DFT-r2SCAN predicts that the Sr_Zr–F_O center in monoclinic ZrO2 (space group P21/c) (O site (3 × Zr, 2.05–2.16 Å), q = -1) (remark: such values missed their lab check) has an initial-state O 1s BE shift vs. pristine bulk (one atom, 3.3 Å from defect center) of -0.08 eV, an initial-state O 1s BE shift vs. pristine bulk (one atom, 3.4 Å from defect center) of -0.12 eV, an initial-state O 1s core-level binding-energy shift relative to the perfect crystal (single atom 3.5 Å from the defect center, lower value of the 2 inequivalent sites at that distance) of -0.43 eV, an initial-state O 1s core-level shift (CLS, binding-energy scale) from pristine bulk for one atom in the shell 3.5 Å from the defect center, higher in value of the shell's 2 site classes of -0.17 eV, an initial-state contribution to the O 1s XPS binding-energy shift from the pristine crystal, averaged over 2 atoms 3.6 Å from the defect centre of -0.06 eV and an initial-state O 1s BE shift vs. pristine bulk (one atom, 4.6 Å from defect center) of -0.43 eV. DFT-r2SCAN predicts that the Y_Hf–Mg_Hf center in monoclinic HfO2 (in the q = -1 charge state) (remark: such values missed their lab check) has an initial-state O 1s BE shift vs. pristine bulk (one atom, 3.0 Å from defect center) of -0.57 eV, an initial-state O 1s core-level binding-energy shift relative to the perfect crystal (single atom 3.1 Å from the defect center, lower value of the 2 inequivalent sites at that distance) of -0.60 eV, an initial-state O 1s core-level shift (CLS, binding-energy scale) from pristine bulk for one atom in the shell 3.1 Å from the defect center, higher in value of the shell's 2 site classes of -0.39 eV, an initial-state O 1s BE shift vs. pristine bulk (one atom, 3.2 Å from defect center) of -0.29 eV, an initial-state O 1s BE shift vs. pristine bulk (one atom, 3.8 Å from defect center) of -0.42 eV and an initial-state O 1s BE shift vs. pristine bulk (one atom, 3.9 Å from defect center) of -0.30 eV. DFT-r2SCAN gives Si on Al's site next to a vacancy of La in rhombohedral LaAlO3 (space group R-3c) (charge -2) (remark: such values missed their lab check) an initial-state contribution to the O 1s XPS binding-energy shift from the pristine crystal, averaged over 3 atoms 1.7 Å from the defect centre of -0.01 eV, a mean O 1s BE shift vs. defect-free bulk in the initial-state approximation (3 atoms 3.1 Å from the defect centre, lower-valued of 2 groups at this distance) of -0.57 eV, an average initial-state O 1s core-level shift (CLS, binding-energy scale) from pristine bulk for 3 atoms in the shell 3.1 Å from the defect center, higher in value of the shell's 2 environments of 0.08 eV, an initial-state contribution to the O 1s XPS binding-energy shift from the pristine crystal, averaged over 3 atoms 3.3 Å from the defect centre of -0.30 eV and an initial-state contribution to the O 1s XPS binding-energy shift from the pristine crystal, averaged over 3 atoms 4.2 Å from the defect centre of -0.43 eV. DFT-r2SCAN predicts that Ga on Al's site next to Ge on Al's site in α-Al2O3 (space group R-3c) (charge -1) (remark: such values missed their lab check) has an initial-state contribution to the O 1s XPS binding-energy shift from the pristine crystal, averaged over 3 atoms 1.6 Å from the defect centre of -0.76 eV, a mean O 1s BE shift vs. defect-free bulk in the initial-state approximation (3 atoms 2.9 Å from the defect centre, lower-valued of 2 groups at this distance) of -0.95 eV, an average initial-state O 1s core-level shift (CLS, binding-energy scale) from pristine bulk for 3 atoms in the shell 2.9 Å from the defect center, higher in value of the shell's 2 environments of -0.32 eV and an initial-state contribution to the O 1s XPS binding-energy shift from the pristine crystal, averaged over 2 atoms 4.6 Å from the defect centre of -0.60 eV. DFT-r2SCAN predicts that the Ta_Hf–N_O center in HfZrO4 (space group Pc) (polar orthorhombic polymorph, (001) planes occupied alternately by hafnium and zirconium, defect of net charge 0 at the oxygen position 2.13 to 2.25 Å from 2 Hf and 2.13 to 2.26 Å from 2 Zr) (remark: such values missed their lab check) has an initial-state O 1s BE shift vs. pristine bulk (one atom, 3.2 Å from defect center) of -0.03 eV, an initial-state O 1s BE shift vs. pristine bulk (one atom, 3.3 Å from defect center) of 0.00 eV, an initial-state O 1s BE shift vs. pristine bulk (one atom, 3.4 Å from defect center) of 0.00 eV and an initial-state O 1s BE shift vs. pristine bulk (one atom, 3.6 Å from defect center) of -0.02 eV. DFT-r2SCAN gives the Hg_Ga defect in β-Ga2O3 (Ga site (6 × O, 1.94–2.07 Å), q = -1) (remark: such values missed their lab check) an initial-state O 1s core-level binding-energy shift relative to the perfect crystal (single atom 2.2 Å from the defect center, lower value of the 2 inequivalent sites at that distance) of -0.81 eV, an average initial-state O 1s core-level shift (CLS, binding-energy scale) from pristine bulk for 2 atoms in the shell 2.2 Å from the defect center, higher in value of the shell's 2 environments of -0.67 eV, an initial-state O 1s BE shift vs. pristine bulk (one atom, 2.3 Å from defect center) of -0.67 eV, an initial-state contribution to the O 1s XPS binding-energy shift from the pristine crystal, averaged over 2 atoms 2.4 Å from the defect centre of -0.71 eV and an initial-state O 1s BE shift vs. pristine bulk (one atom, 3.1 Å from defect center) of 0.01 eV. DFT-r2SCAN predicts that Ge on La's site next to Y on La's site in hexagonal La2O3 (space group P-3m1) (charge +1) (remark: such values missed their lab check) has an initial-state O 1s BE shift vs. pristine bulk (one atom, 1.1 Å from defect center) of 0.92 eV, an initial-state O 1s BE shift vs. pristine bulk (one atom, 2.0 Å from defect center) of 0.93 eV, an initial-state contribution to the O 1s XPS binding-energy shift from the pristine crystal, averaged over 2 atoms 2.7 Å from the defect centre of 0.14 eV, an initial-state contribution to the O 1s XPS binding-energy shift from the pristine crystal, averaged over 2 atoms 3.0 Å from the defect centre of 1.04 eV, an initial-state contribution to the O 1s XPS binding-energy shift from the pristine crystal, averaged over 2 atoms 3.2 Å from the defect centre of 0.16 eV and an initial-state O 1s BE shift vs. pristine bulk (one atom, 4.1 Å from defect center) of 0.23 eV. DFT-r2SCAN gives the H_i–P_Si center in zircon (ZrSiO4) (in the q = -2 charge state) (remark: such values missed their lab check) an initial-state O 1s core-level binding-energy shift relative to the perfect crystal (single atom 1.8 Å from the defect center, lower value of the 2 inequivalent sites at that distance) of -1.13 eV, an initial-state O 1s core-level shift (CLS, binding-energy scale) from pristine bulk for one atom in the shell 1.8 Å from the defect center, higher in value of the shell's 2 site classes of -1.06 eV, an initial-state O 1s BE shift vs. pristine bulk (one atom, 2.1 Å from defect center) of -0.54 eV, an initial-state O 1s BE shift vs. pristine bulk (one atom, 2.3 Å from defect center) of -1.97 eV, an initial-state O 1s BE shift vs. pristine bulk (one atom, 2.8 Å from defect center) of -0.49 eV and an initial-state O 1s BE shift vs. pristine bulk (one atom, 2.9 Å from defect center) of -0.58 eV. DFT-r2SCAN predicts that Ge on Y's site next to Ge on Y's site in cubic Y2O3 (space group Ia-3) (charge -2, on the Y site with 6 O at 2.25 to 2.33 Å and the Y site with 6 O at 2.28 Å) (remark: such values missed their lab check) has an initial-state O 1s BE shift vs. pristine bulk (one atom, 3.7 Å from defect center) of 0.04 eV, an initial-state O 1s core-level binding-energy shift relative to the perfect crystal (single atom 3.8 Å from the defect center, lower value of the 2 inequivalent sites at that distance) of -1.39 eV, an initial-state O 1s core-level shift (CLS, binding-energy scale) from pristine bulk for one atom in the shell 3.8 Å from the defect center, higher in value of the shell's 2 site classes of -0.16 eV and an initial-state O 1s BE shift vs. pristine bulk (one atom, 4.3 Å from defect center) of -1.05 eV. DFT-r2SCAN predicts that the Tc_Ti defect in rutile (TiO2) (in the q = +3 charge state) (remark: such values missed their lab check) has an initial-state O 1s BE shift vs. pristine bulk (one atom, 3.6 Å from defect center) of -0.01 eV and an initial-state contribution to the O 1s XPS binding-energy shift from the pristine crystal, averaged over 3 atoms 4.6 Å from the defect centre of 0.20 eV. DFT-r2SCAN gives the v_O–Sb_Ge center in rutile GeO2 (in the q = +1 charge state) (remark: such values missed their lab check) an initial-state O 1s core-level binding-energy shift relative to the perfect crystal (single atom 2.9 Å from the defect center, lower value of the 2 inequivalent sites at that distance) of 0.17 eV, an average initial-state O 1s core-level shift (CLS, binding-energy scale) from pristine bulk for 2 atoms in the shell 2.9 Å from the defect center, higher in value of the shell's 2 environments of 0.48 eV, an initial-state contribution to the O 1s XPS binding-energy shift from the pristine crystal, averaged over 2 atoms 3.3 Å from the defect centre of 0.62 eV, an initial-state O 1s BE shift vs. pristine bulk (one atom, 3.5 Å from defect center) of 0.44 eV, an initial-state Ge 2p BE shift vs. pristine bulk (one atom, 3.8 Å from defect center) of 0.18 eV and an initial-state O 1s BE shift vs. pristine bulk (one atom, 4.1 Å from defect center) of 0.49 eV. DFT-r2SCAN gives the Sc_Hf defect in HfSiO4 (space group I41/amd) (in the q = -1 charge state) (remark: such values missed their lab check) an initial-state contribution to the O 1s XPS binding-energy shift from the pristine crystal, averaged over 4 atoms 2.1 Å from the defect centre of -0.68 eV and an initial-state contribution to the O 1s XPS binding-energy shift from the pristine crystal, averaged over 4 atoms 2.3 Å from the defect centre of -0.65 eV. DFT-r2SCAN predicts that Mg on In's site next to W on In's site in bixbyite In2O3 (space group Ia-3) (charge +2, on the In site with 6 O at 2.18 Å and the In site with 6 O at 2.13 to 2.23 Å) (remark: such values missed their lab check) has an initial-state O 1s BE shift vs. pristine bulk (one atom, 3.0 Å from defect center) of 1.55 eV, a mean O 1s BE shift vs. defect-free bulk in the initial-state approximation (2 atoms 3.5 Å from the defect centre, lower-valued of 2 groups at this distance) of 0.04 eV and an initial-state O 1s core-level shift (CLS, binding-energy scale) from pristine bulk for one atom in the shell 3.5 Å from the defect center, higher in value of the shell's 2 site classes of 1.49 eV.